Simulation summary

| Compound | Symmetry | Theory | Remark | Formation energy [eV per atom] |
|---|---|---|---|---|
| CoFeB2 | Amm2, No. 38 | SevenNet-0 (machine-learned potential) | - | -0.41 |
| Ga8CuY2 | P4/mmm, No. 123 | r²SCAN+SOC | doubtful: it includes the strain energy of another functional's geometry | -0.42 |